Computed values

When Ti3NbSn2N2 in P3m1 is calculated with DFT-r2SCAN, the bulk resistivity times mean free path along the axis where the product is largest is 29.7 ×10⁻¹⁶ Ω m².
We ran DFT-r2SCAN on ordered MgGe0.5Si0.5N2 in Pmn21 and found that its ∂Eg/∂p is 40.4 meV/GPa, its calculated bandgap volume deformation potential αV is -7.03 eV, its calculated dE_g^dir/d ln V is -7.03 eV and its bulk modulus (K) is 174 GPa.
We ran DFT-r2SCAN on Al12Mg16Si in Cm and found that its mean atoms-in-molecules (AIM) charge on Mg is 1.39 e, its mean atoms-in-molecules (AIM) charge on Al is -1.65 e and its mean atoms-in-molecules (AIM) charge on Si is -2.48 e.
We ran DFT-r2SCAN on Ti2AuS4 in Fd-3m and found that its ΔEf is -1.20 eV/atom.
When Sr2Pd4InSn in P-3m1 is calculated with DFT-r2SCAN, the V/N is 23.9 Å³/atom.
We ran DFT-r2SCAN on Cu6Sr2As3 in P-62m and found that its mean atoms-in-molecules (AIM) charge on Sr is 1.44 e, its mean atoms-in-molecules (AIM) charge on Cu is 0.04 e and its mean atoms-in-molecules (AIM) charge on As is -1.05 e.
When Sn4ZnCu3Sr2 in P-4m2 is calculated with DFT-r2SCAN, the density ρ is 6.69 g cm⁻³.
When BaPb2MnSe4 in Cmcm is calculated with r2SCAN+rVV10, the nearest-neighbour Mn–Se distance is 2.50 Å, the nearest-neighbour Pb–Se distance is 2.97 Å and the nearest-neighbour Ba–Se distance is 3.32 Å.
We ran DFT-r2SCAN on SrRhAgAs in P4/nmm and found that its unscreened Drude ħω_p is 4.06 eV, its minimum unscreened plasma energy over polarizations is 2.38 eV, its position of the lowest plasmon resonance is 11.55 eV, its plasmonic quality factor −ε1/ε2 at 633 nm is 0.34, its absorptance averaged over the solar spectrum in the opaque limit is 43 % and its T_vis of a 10 nm film is 41 %.
When MgZn2Ga6 in C2/c is calculated with DFT-r2SCAN, the ΔEf is 0.03 eV/atom.
We ran r2SCAN+rVV10 on BiPtNi in P-3m1 and found that its ⟨V_Bader⟩(Ni) is 10.8 Å^3, its ⟨V_Bader⟩(Pt) is 20.4 Å^3 and its ⟨V_Bader⟩(Bi) is 27.5 Å^3.
We ran DFT-HSE06 on Rb2Ni(H2P2O7)2·2H2O in P-1 and found that its calculated min. direct gap is 6.27 eV.
When MgCu5Ga7 in Imm2 is calculated with DFT-r2SCAN, the unscreened Drude ħω_p is 5.52 eV, the minimum unscreened plasma energy over polarizations is 4.84 eV, the position of the lowest plasmon resonance is 14.80 eV, the plasmonic quality factor −ε1/ε2 at 633 nm is 0.80, the absorptance averaged over the solar spectrum in the opaque limit is 23 % and the T_vis of a 10 nm film is 12 %.
We ran r2SCAN+rVV10 on Pr3CeK4S8 in R-3m and found that its electron density-of-states effective mass is 1.0 m₀, its conduction band effective density of states Nc at 300 K is 2.5e+19 per cm³, its energy distance to the next-lowest conduction band with the same spin orientation is 0.00 eV, its energy offset to the CBM of the other spin channel is 0.03 eV, its hole DOS effective mass is 16 m₀ and its valence-band effective DOS at 300 K is 1.7e+21 per cm³.
We ran DFT-r2SCAN on WSc2Si2 in P4/mbm and found that its Re εr at 633 nm wavelength is 8.0 and its ε2 at 633 nm is 17.
We ran r2SCAN+rVV10 on PuTlS2 in P63/mmc and found that its effective mass of electrons in the (001) plane is 2.6 m₀ and its electron mass parallel to the c-axis is 15 m₀.
We ran DFT-r2SCAN on Sr3TeO4I2 in Amm2 and found that its b-axis electron effective mass is 0.66 m₀, its electron effective mass along [100] is 0.67 m₀ and its electron mass parallel to the c-axis is 24 m₀.
When C7H10NO5P in P-1 is calculated with r2SCAN+rVV10, the nearest-neighbour H–O distance is 1.01 Å, the nearest-neighbour H–N distance is 1.04 Å, the nearest-neighbour C–H distance is 1.08 Å, the nearest-neighbour C–O distance is 1.22 Å, the closest C–C contact distance is 1.39 Å and the nearest-neighbour H–P distance is 1.40 Å.
We ran DFT-r2SCAN on Ni4Co in I4/m and found that its modulus of elasticity in shear is 100 GPa, its elastic modulus is 261 GPa, its transverse contraction ratio is 0.30, its density ρ is 9.25 g cm⁻³, its bulk modulus (K) is 219 GPa and its universal elastic anisotropy (AU) is 1.4.
When ZnAgBa2 in Amm2 is calculated with DFT-r2SCAN, the Drude plasma energy ħΩ_p is 3.14 eV, the square root of the mean-square Fermi velocity is 4.06 ×10⁵ m/s, the ρ0 × λ is 21.4 ×10⁻¹⁶ Ω m², the plasma frequency along the direction where it is lowest is 2.51 eV, the maximum plasma frequency is 3.63 eV and the ρλ product along the best axis is 16.2 ×10⁻¹⁶ Ω m².
When C5H10N2O6 in P21 is calculated with r2SCAN+SOC, the spin-orbit-induced spin splitting in the valence band is 0.00 meV and the SOC-induced conduction-band spin splitting is 0.00 meV.
We ran DFT-r2SCAN on Ag2Mg5Ba in Immm and found that its EFG Vzz (Ba) is 7.01 ×10²¹ V/m², its asymmetry parameter η of the Ba EFG tensor is 0.13, its magnitude of the Ba quadrupole coupling constant is 40.0 MHz, its position of the highest-frequency peak in the barium NQR spectrum is 20.1 MHz, its EFG Vzz (Ag) is -2.80 ×10²¹ V/m² and its asymmetry parameter η of the Ag EFG tensor is 0.61.
We ran DFT-r2SCAN on OsNaF6 in Fm-3m and found that its nearest-neighbour Os–F distance is 1.89 Å and its nearest-neighbour Na–F distance is 2.27 Å.
When AuScY in Pnma is calculated with DFT-r2SCAN, the Drude plasma energy ħΩ_p is 2.04 eV, the square root of the mean-square Fermi velocity is 2.68 ×10⁵ m/s, the ρ0 × λ is 36.2 ×10⁻¹⁶ Ω m², the plasma frequency along the direction where it is lowest is 1.72 eV, the maximum plasma frequency is 2.38 eV and the ρλ product along the best axis is 31.6 ×10⁻¹⁶ Ω m².